DFT results

## In substituting for Si in atomic plane 2 of the interface between amorphous Ti₀.₃₃(Si,Ge)0.67 and Si₀.₅Ge₀.₅ (site 1, coordinated by 1 Ge and 3 Si, sample 4)
r2SCAN (our DFT code, on VASP's structure, k points: 4, spin orbit: False) results
E_seg relative to the bulk: -0.95 eV
ΔSBH for electrons: 0.245 eV

## O on 2 ML Re/Ag(111) under -2% strain
the mean of r2SCAN and BEEF-vdW results
ΔE_ads(O, θ = 1/4 ML): -3.70 eV
energy of interchanging the first and second layers of the O-covered surface: 0.00 eV per atom

## a Σ11(113) grain boundary in Co with C in hole 1, in a 2-fold cell
r2SCAN (our DFT code, mesh ang: 32) results
E_seg per defect: -0.91 eV
GB energy: -0.15 J m-2

## P-doped a-Ti₀.₅₀(Si,Ge)0.50/Si₀.₅Ge₀.₅ contact stack (wide sample 4, dopant occupying Ge site 6 in the film, next to 5 Ti, 1 Ge and 1 Si)
r2SCAN (VASP, relaxed) results
E_seg relative to the bulk: -1.15 eV
ΔSBH for electrons: 0.01 eV
volume increase due to the dopant: 0.101 Å3